Simulation summary

* tiemannite (HgSe): r2SCANh computed widest gap near the Fermi level 0.264 eV, computed gap between filled and empty levels 0.264 eV [expt.: band gap 0.0 eV (zero-gap material)]
* AgIn₅S₄Se₄ (P-42m): HSE computed widest gap near the Fermi level 1.228 eV, computed gap between filled and empty levels 1.228 eV
* InGa6P7 (P1): TASK computed widest gap near the Fermi level 2.417 eV, computed gap between filled and empty levels 2.417 eV
* Al2TaNbO8 (C2): HSEsol computed widest gap near the Fermi level 4.316 eV, computed gap between filled and empty levels 4.316 eV